Q: What does HISS give for interstitial Cu in zinc-blende SiGe (F-43m) (an ordered alloy, net spin 0 μB at charge +1 and 1 μB at charge 0)?
A: The ΔQ (+1/0) is 0.36 amu^½ Å and the maximum ionic displacement between the +1 and 0 charge states is 0.02 angstrom.

Task: estimate the HSE result for the vacancy-Hf pair (V<sub>N</sub>–Hf<sub>Si</sub>) in beta-trisilicon tetranitride (nitrogen site having 3 silicon neighbours, mean distance 1.74 Å, excess of spin-up over spin-down worth 0 μB at charge -1 and 1 μB at charge -2, charge -1 relaxed to a metastable form).
Answer: ΔQ (-1/-2) 1.56 amu^½ Å and maximum ionic displacement between the -1 and -2 charge states 0.08 angstrom

Task: estimate the HSE result for Te on O's site in α-Al2O3 (R-3c) (net spin 1 μB at charge +5 and 0 μB at charge +4, in a metastable form at charge +4) (remark: it has rearranged away from the named sites; an unsure charge correction).
Answer: ΔQ (+5/+4) 2.40 amu^½ Å and maximum ionic displacement between the +5 and +4 charge states 0.16 angstrom

Q: What does HISS give for the vacancy-Ca pair (V<sub>O</sub>–Ca<sub>Ga</sub>) in monoclinic gallia (with the O site 3-coordinated by Ga (⟨d⟩ = 1.91 Å) and the Ga site 6-coordinated by O (⟨d⟩ = 2.00 Å), net spin moment 1 μ_B at q = 0, 0 μ_B at q = -1, q = -1 metastable) (remark: one charge is never the lowest (negative U))?
A: The ΔQ (0/-1) is 4.37 amu^½ Å and the maximum ionic displacement between the 0 and -1 charge states is 0.35 angstrom.

Q: What does DD-r2SCAN give for interstitial N in HfZrO4 (Pc) (net spin 1 μB at charge +4 and 0 μB at charge +3, in a metastable form at charge +3) (remark: one charge is never the lowest (negative U); an unsure charge correction)?
A: The ΔQ (+4/+3) is 3.09 amu^½ Å and the maximum ionic displacement between the +4 and +3 charge states is 0.40 angstrom.

Task: estimate the HISS result for the vacancy-B pair (V<sub>Si</sub>–B<sub>C</sub>) in 4H-carborundum (#186) (h site of Si, k site of C, net magnetization 1 μB in the 0 charge state and 2 μB in the -1 charge state, 0 charge state in a metastable structure) (remark: the same atoms are lower as another defect; may be a broken-symmetry spin state).
Answer: ΔQ (0/-1) 0.92 amu^½ Å and maximum ionic displacement between the 0 and -1 charge states 0.17 angstrom

Task: estimate the r²SCAN result for the Zr-S pair (Zr<sub>Si</sub>–S<sub>O</sub>) in low quartz (silicon(IV) oxide) (spin magnetic moments of 1 and 0 μB in charge states +3 and +2, respectively, metastable in charge state +3) (remark: it has rearranged away from the named sites; an unsure charge correction; one charge would lose its carrier to a band).
Answer: ΔQ (+3/+2) 3.31 amu^½ Å and maximum ionic displacement between the +3 and +2 charge states 0.37 angstrom

Q: What does r²SCAN give for a Na dopant on an In site in bixbyite indium sesquioxide (In site surrounded by 6 O atoms averaging 2.19 Å away, m<sub>tot</sub>(q = +1) = 1 μB, m<sub>tot</sub>(q = 0) = 0 μB) (remark: the same atoms are lower as another defect)?
A: The ΔQ (+1/0) is 3.06 amu^½ Å and the maximum ionic displacement between the +1 and 0 charge states is 0.12 angstrom.

Task: estimate the HSE result for a Cr dopant on an Al site in wurtzite aluminium nitride (#186) (net spin moment: 4 μB for charge -1, 5 μB for charge -2).
Answer: ΔQ (-1/-2) 1.56 amu^½ Å and maximum ionic displacement between the -1 and -2 charge states 0.22 angstrom

Q: What does DD-r2SCAN give for the H-Mn pair (H<sub>i</sub>–Mn<sub>Ga</sub>) in hexagonal gallium mononitride (net spin moment: 4 μB for charge +1, 5 μB for charge 0)?
A: The ΔQ (+1/0) is 1.69 amu^½ Å and the maximum ionic displacement between the +1 and 0 charge states is 0.18 angstrom.

Task: estimate the HSE result for the F-Pt pair (F<sub>i</sub>–Pt<sub>Si</sub>) in diamond cubic elemental silicon (spin magnetic moments of 1 and 0 μB in charge states 0 and -1, respectively, metastable in charge state 0).
Answer: ΔQ (0/-1) 2.08 amu^½ Å and maximum ionic displacement between the 0 and -1 charge states 0.13 angstrom

Task: estimate the r²SCAN result for Co on Ge's site in rutile GeO2 (P42/mnm) (net spin 0 μB at charge -1 and 1 μB at charge -2, in a metastable form at charge -2) (remark: a lower electronic state was found; one charge would lose its carrier to a band).
Answer: ΔQ (-1/-2) 1.16 amu^½ Å and maximum ionic displacement between the -1 and -2 charge states 0.10 angstrom

Q: What does HSE give for the W-Si pair (W<sub>Hf</sub>–Si<sub>Hf</sub>) in monoclinic hafnium dioxide (spin magnetic moments of 2 and 1 μB in charge states -2 and -3, respectively, metastable in charge state -2) (remark: the pair isn't bound at some charges)?
A: The ΔQ (-2/-3) is 1.83 amu^½ Å and the maximum ionic displacement between the -2 and -3 charge states is 0.17 angstrom.

Task: estimate the r²SCAN result for a Bi dopant on a Zr site in monoclinic zirconium oxide (#14) (net spin moment: 0 μB for charge +1, 1 μB for charge 0) (remark: one charge is never the lowest (negative U)).
Answer: ΔQ (+1/0) 1.43 amu^½ Å and maximum ionic displacement between the +1 and 0 charge states 0.13 angstrom

Task: estimate the DD-r2SCAN result for Co on La's site in hexagonal La2O3 (P-3m1) (net spin 5 μB at charge +3 and 6 μB at charge +2) (remark: the same atoms are lower as another defect; may be a broken-symmetry spin state; the spin is unsure).
Answer: ΔQ (+3/+2) 4.14 amu^½ Å and maximum ionic displacement between the +3 and +2 charge states 0.36 angstrom

Q: What does HSE give for an O vacancy near the interface of Al2SiO5 on GaN(0001) (3.3 Å into the amorphous Al2SiO5 from interface 1, the Ga face, (0001), of GaN against Al2SiO5, at a site bonded to 2 Al + 1 Si) (remark: one site in one model; includes a wider rearrangement of the stack; not converged with the cell's size; a lower structure may be missing; this method missed its lab check; includes rebonding)?
A: The ΔQ (+2/0) is 19.0 amu^½ Å.